First-principles data

formula, symmetry, case, method, remark, result
first transition state in the aqueous cleavage of the Si-H bond of SiH(SiH3)2-H (a cluster model of silicon) by water (helped by F⁻), -, "3 further explicit waters, etchant at 1 mol/L, associative path; at this point: Si-O forms and 2 H transfers", B3LYP-D4/C-PCM, -, silicon–hydrogen separation along the bond to the leaving group 1.558 Å; imaginary frequency (absolute value) 283 1/cm; bond-forming Si–O distance 2.141 Å; ∠(incoming group···central atom–leaving group) 178 °
orthorhombic TiSi (titanium monosilicide), "Pnma, no. 62", substitutional F (F_Ti) in the off-centre configuration, RPBE, not checked against measurements, "defect formation energy relative to the lowest-energy F site at the Ti-rich limit where a native defect becomes spontaneous 5.12 eV; defect formation energy relative to the lowest-energy F site at the Si-rich limit where a native defect becomes spontaneous 0.00 eV; defect formation energy relative to the lowest-energy F site, with chemical potentials halfway between their extremes 1.93 eV"